* TcNi3Ge4 [Pm], (011) surface: PET-MAD ETS for H2 dissociation (relaxed and evaluated with an ML potential) -0.72 eV, ΔE_ads of undissociated H2 (relaxed and computed with an ML potential) -0.74 eV, E_ads(dissociated H2, adjacent fragments, MLIP//MLIP) -0.83 eV